DFT results

1. tetragonal Ge₂Lu₂Mg (P4/mbm), structure optimized with r2SCAN: HSE06 + Boltzmann transport with a constant mean free path (remark: the same calculation in r2SCAN missed its lab check) ordinary weak-field Hall coefficient at 295 K (negative if electron-like) (field along a) -2.77 ×10⁻¹⁰ m³/C, ordinary weak-field Hall coefficient at 295 K (negative if electron-like) (field along c) 16.1 ×10⁻¹⁰ m³/C, ordinary weak-field Hall coefficient at 295 K (negative if electron-like) (averaged over directions) 3.52 ×10⁻¹⁰ m³/C
2. Au4Al (P213), r2SCAN structure: LAK + Boltzmann transport with a constant relaxation time (remark: the same calculation in r2SCAN missed its lab check on Hall coefficients for a constant mean free path; the mean Hall coefficient's sign depends on the scattering that is assumed) ordinary weak-field Hall coefficient at 295 K (negative if electron-like) -3.15 ×10⁻¹⁰ m³/C